{"formula": "PtAl2", "sg": "Fm-3m", "case": "Fe on Al's site", "xc": "r2SCAN", "remark": "not checked against measurements", "solution energy (against bulk Fe and bulk Al) [eV]": 1.68}
{"formula": "tantalum mononitride", "sg": "P-6m2", "case": "point defect Br_i, most stable site: Br substituting for N with the N atom pushed out, Br with 6 N and 6 Ta neighbours, N atoms relaxed off their lattice sites, HBr as Br source, H2 released", "xc": "r2SCAN+rVV10 on rescaled r2SCAN geometries", "remark": "not checked against measurements; the small cell strains the interstitial, raising its energy", "solution energy (without zero-point energy) [eV]": 12.23, "solution energy (with zero-point energy from r2SCAN) [eV]": 12.26}
{"formula": "titanium disilicide", "sg": "Cmcm", "case": "point defect Pd_Si, most stable of the symmetry-inequivalent sites", "xc": "optB86b-vdW on r2SCAN geometries", "remark": "not checked against measurements", "solution energy (against bulk Pd and bulk Si) [eV]": -0.62}
{"formula": "molybdenum monocarbide", "sg": "P-6m2", "case": "point defect Ir_i", "xc": "r2SCAN", "remark": "not checked against measurements; it pushes an atom of C off its site", "solution energy (against bulk Ir) [eV]": 9.56}
{"formula": "zirconium monocarbide", "sg": "Fm-3m", "case": "point defect Bi_C", "xc": "optB86b-vdW on r2SCAN geometries", "remark": "not checked against measurements", "solution energy (against bulk Bi and diamond) [eV]": 6.68}
{"formula": "vanadium aluminum carbide", "sg": "P6_3/mmc", "case": "point defect Mg_Al", "xc": "RPBE on r2SCAN geometries", "remark": "not checked against measurements", "solution energy (against bulk Mg and bulk Al) [eV]": 1.09}
{"formula": "tantalum metal", "sg": "P4_2/mnm", "case": "point defect H_i, lowest-energy site, H referenced to gas-phase H2", "xc": "PBEsol on rescaled r2SCAN geometries", "solution energy (without zero-point energy) [eV]": -0.72, "solution energy (with zero-point energy from r2SCAN) [eV]": -0.62}
{"formula": "purple gold", "sg": "Fm-3m", "case": "one B atom captured by the Au monovacancy, relative to the defect-free crystal, B adjacent to 8 Al, B2H6 as B source and H2 as by-product, pure Au as reservoir for the removed Au", "xc": "RPBE on rescaled r2SCAN geometries", "remark": "not checked against measurements", "solution energy (without zero-point energy) [eV]": 2.22, "solution energy (with zero-point energy from r2SCAN) [eV]": 1.85}
{"formula": "NbSi2", "sg": "P6222", "case": "Pt on Si's site, rich limits set by the pure elements or spontaneous vacancies, ignoring other compounds", "xc": "PBEsol on r2SCAN geometries", "remark": "not checked against measurements", "solution energy (Nb-rich, Pt from bulk Pt) [eV]": -0.02, "solution energy (Si-rich, Pt from bulk Pt) [eV]": 0.97}
{"formula": "amorphous phase of SnO2", "case": "one Kr atom, at the minimum-energy site of one simulation cell, centre 1.43 Å from the closest atom of the guest-free glass, closest contact Kr···O = 2.61 Å", "xc": "r2SCAN on r2SCAN+rVV10 geometries", "remark": "not checked against measurements; a learned potential made the glass; bonds of the glass change", "solution energy (from the free gas, negative if bound) [eV]": 2.81}
{"formula": "AlOs", "sg": "Pm-3m", "case": "point defect Zn_Al, chemical potentials bounded by the elemental phases or spontaneous vacancy formation, competing compounds not considered", "xc": "r2SCAN", "remark": "not checked against measurements", "solution energy (Os-rich, Zn from bulk Zn) [eV]": 0.94, "solution energy (Al-rich, Zn from bulk Zn) [eV]": 1.82}
{"formula": "ScAl", "sg": "Pm-3m", "case": "B trapped at a vacancy of Al, B next to 8 Sc and 6 Al, including the vacancy's formation, B taken from α-rhombohedral B, removed Al referred to the pure element", "xc": "r2SCAN", "remark": "not checked against measurements", "solution energy (without zero-point energy) [eV]": 1.74}
{"formula": "tungsten disilicide", "sg": "I4/mmm", "case": "point defect Be_W, chemical potentials bounded by the elemental phases or spontaneous vacancy formation, competing compounds not considered", "xc": "optB86b-vdW on r2SCAN geometries", "remark": "not checked against measurements; may not be converged with the cell's size", "solution energy (W-rich, Be from bulk Be) [eV]": 3.42, "solution energy (Si-rich, Be from bulk Be) [eV]": 2.50}
{"formula": "molybdenum mononitride", "sg": "Pnma", "case": "point defect Fe_Mo", "xc": "RPBE on r2SCAN geometries", "remark": "not checked against measurements; the perfect host can distort, which makes this less sure", "solution energy (against bulk Fe and bulk Mo) [eV]": 0.98}
{"formula": "zirconium disilicide", "sg": "Cmcm", "case": "one S atom captured by the Si monovacancy, lowest-energy Si site, S coordinated by 8 Si and 4 Zr, vacancy formation energy included, S referenced to S2 gas and Si to the pure element", "xc": "r2SCAN", "remark": "not checked against measurements", "solution energy (without zero-point energy) [eV]": -0.26, "solution energy (with zero-point energy) [eV]": -0.24}
{"formula": "niobium trialuminide", "sg": "I4/mmm", "case": "point defect Ca_Al, most stable of the symmetry-inequivalent sites", "xc": "optB86b-vdW on r2SCAN geometries", "remark": "not checked against measurements", "solution energy (against bulk Ca and bulk Al) [eV]": 2.20}
{"formula": "elemental silver", "sg": "Fm-3m", "case": "point defect Fe_Ag", "xc": "optB86b-vdW on r2SCAN geometries", "remark": "not checked against measurements", "solution energy (against bulk Fe) [eV]": 1.38}
{"formula": "titanium diboride", "sg": "P6/mmm", "case": "point defect Os_B", "xc": "PBEsol on r2SCAN geometries", "remark": "not checked against measurements; may not be converged with the cell's size", "solution energy (against bulk Os and bulk B) [eV]": 8.46}
{"formula": "nickel disilicide", "sg": "Fm-3m", "case": "point defect Bi_Ni, chemical potentials bounded by the elemental phases or spontaneous vacancy formation, competing compounds not considered", "xc": "RPBE on r2SCAN geometries", "remark": "not checked against measurements", "solution energy (Ni-rich, Bi from bulk Bi) [eV]": 6.46, "solution energy (Si-rich, Bi from bulk Bi) [eV]": 5.53}
{"formula": "titanium mononitride", "sg": "Fm-3m", "case": "point defect Sb_Ti", "xc": "RPBE on r2SCAN geometries", "remark": "not checked against measurements", "solution energy (against bulk Sb and bulk Ti) [eV]": 7.80}
{"formula": "dititanium nitride", "sg": "P4_2/mnm", "case": "one Br atom captured by the N monovacancy, bromine absorbed from gaseous Br2 at a site bordered by 6 Ti, counting the cost of creating the vacancy by moving one N to its elemental phase", "xc": "r2SCAN", "remark": "not checked against measurements", "solution energy (without zero-point energy) [eV]": 6.53, "solution energy (with zero-point energy) [eV]": 6.57}
{"formula": "divanadium nitride", "sg": "P-31m", "case": "one O atom captured by the N monovacancy, ground-state N site, CN of O = 6 V, including the cost of creating the vacancy, O delivered from H2O with H2 evolved, N to its elemental state", "xc": "r2SCAN", "remark": "not checked against measurements", "solution energy (without zero-point energy) [eV]": 1.66, "solution energy (with zero-point energy) [eV]": 1.45}
{"formula": "La atom dissolved interstitially in amorphous Si4O5N2", "case": "for q = 0, averaged over cells with only the lowest-energy site of each counted", "xc": "r2SCAN+rVV10 on r2SCAN geometries", "remark": "not checked against measurements; a learned potential made the glass", "solution energy (against bulk La) [eV]": -1.90, "solution energy (against a free La atom) [eV]": -6.11}
{"formula": "Bi atom dissolved interstitially in amorphous La2O3", "case": "for q = 0, averaged over cells with only the lowest-energy site of each counted", "xc": "r2SCAN", "remark": "not checked against measurements; a learned potential made the glass; the glass settled further in some cells", "solution energy (against bulk Bi) [eV]": 0.68, "solution energy (against a free Bi atom) [eV]": -1.60}